DFT results

Formula & Space group & System & Functional & Remark & Isotropic ⁷³Ge hyperfine constant [MHz] & ⁷³Ge dipolar hyperfine constant T (A∥ = a_iso + 2T) [MHz] \\
\hline
germanium (Ge) & - & Nb substitutional, at the measured lattice, charge -1, spin 1, about Td symmetry, nucleus: Ge with 4 Ge at 2.44 to 2.45 Å, 4.04 Å from the atom with the most spin, mean of 12 alike & r²SCAN on HSE06 geometries & a mean over unlike nuclei or directions; the isotropic part lacks core polarization & -9.73 & -0.32 \\
α-quartz GeO2 & P3121 & Al on Ge's site next to N on O's site, charge +1, spin 1/2, about C1 symmetry, nucleus: Ge with 4 O at 1.71 to 1.77 Å, 4.21 Å from the atom with the most spin & r²SCAN on HSE06 geometries & the isotropic part lacks core polarization & -5.26 & -0.41 \\
zinc-blende SiGe & - & Se substituting for Si, an ordered alloy, charge +1, spin 1/2, about Td symmetry, nucleus: Ge with 4 Si at 2.40 Å, 6.6 Å from the atom with the most spin, mean of 12 alike & HSE & the isotropic part lacks core polarization & -2.42 & 0.00 \\